{"compound": "amorphous form of InGaZnO4", "system": "O atom (bonded to 1 In, 1 Ga and 2 Zn; 3.82 Å from the defect) at interstitial H (charge -1; as a hydroxyl; nearest metals In at 2.4 Å, Zn at 2.5 Å, Ga at 2.6 Å, Zn at 2.9 Å and In at 3.0 Å)", "method": "r²SCAN", "remark": "such values missed their lab check; a learned potential made the glass; the structure isn't a minimum in HSE06; it may ionize in a larger cell; metals trap two of the electrons, and in HSE06 such forms are almost never as stable as charge +1", "quadrupole coupling C_Q of ¹⁷O [MHz]": 2.92, "field-gradient asymmetry η": 0.33}
{"compound": "Ir(111) surface with a 1/4 ML (2×2) oxygen overlayer in fcc hollow sites", "system": "C atom (in C4H12NSi; bonded to 3 H and N; one of 2 alike) of reacted SiMe3(NMe2) (split into C4H12NSi (on Ir and O) and CH3 (on O)), 0.98 nm⁻² coverage", "method": "r²SCAN on r²SCAN+rVV10 geometries", "remark": "other products may be lower", "Bader charge of C (ground state) [e]": 0.28, "Bader charge of C (with the core hole, counting its charge) [e]": -0.83, "adsorbate's gain of Bader electrons with the core hole (which overstates the charge transfer)": 0.37}
{"compound": "reaction MoH2Cp2* → MoHCp2* + H* on Si-terminated hexagonal MoSi2(10-11)", "method": "harmonic transition-state theory on rev-vdW-DF2", "remark": "this method missed its lab check on barriers", "log10 of the forward rate constant in s⁻¹ (200 °C)": 10.2, "log10 of the forward rate constant in s⁻¹ (300 °C)": 10.6, "log10 of the forward rate constant in s⁻¹ (400 °C)": 10.9, "log10 of the reaction probability per collision from the gas (300 °C)": 0.0}
{"compound": "H_O in the Mo(110)/a-SiO2/Mo(110) stack with 1.8 excess O per nm²", "system": "1.1 Å from the outermost electrode layer at interface 1, site with 2 Mo + 1 Si nearest neighbours, areal density 8.9×10¹³ cm⁻²", "method": "GGA-PBEsol", "remark": "one site in one model; the defect moves or rebonds away from this site; includes a wider rearrangement of the stack; not checked against measurements", "formation energy at the electrode's Fermi level (against H2 molecules and O2 molecules) [eV]": 3.39}